We ran r2SCAN+D3(BJ) on a neutral Zn-on-Te antisite defect in SSeTeZn₃ (P3m1, #156) (24-atom cell, from the pure elements) (remark: doubtful: it includes the strain energy of another functional's geometry) and found that its ΔE_f is 3.51 eV.

We ran AM05 on a neutral Nb vacancy in ordered LiTa₀.₅Nb₀.₅O₃ (R3, #146) (40-atom cell, from the pure elements) (remark: doubtful: it includes the strain energy of another functional's geometry) and found that its ΔE_f is 16.58 eV.

We ran DFT-PBEsol on neutral interstitial Ag in AgAl (R-3m, #166) (32-atom cell, Ag-rich) and found that its ΔE_f is 2.55 eV.

When a neutral Ga-on-In antisite in InGaZnO4 (R3m) (28-atom cell, from the pure elements) is calculated with DFT-PBE (remark: doubtful: it includes the strain energy of another functional's geometry), the ΔE_f is -0.64 eV.

When a neutral N vacancy (site 2 of 5) in ordered In₀.₄Ga₀.₆N (Cm, #8) (30-atom cell, from the pure elements) is calculated with DFT (r2SCAN), the ΔE_f is 3.14 eV.

When a neutral In-on-Ga antisite defect in AlAs₃GaIn (P3m1, #156) (24-atom cell, from the pure elements) is calculated with PET-MAD-S 1.6 (machine-learned potential), the ΔE_f is 0.15 eV.

We ran DFT-PBEsol on neutral interstitial N in Al₂NP (R3m, #160) (under -1.5% of biaxial strain in the (0001) plane (on the ordered crystal's own axes), 28-atom cell, from the pure elements) and found that its ΔE_f is -0.27 eV.

When a neutral Se-on-Mo antisite defect (next to 6 Se) in MoSSe (P-6m2, #187) (24-atom cell, from the pure elements) is calculated with DFT (LDA) (remark: doubtful: it includes the strain energy of another functional's geometry), the ΔE_f is 5.33 eV.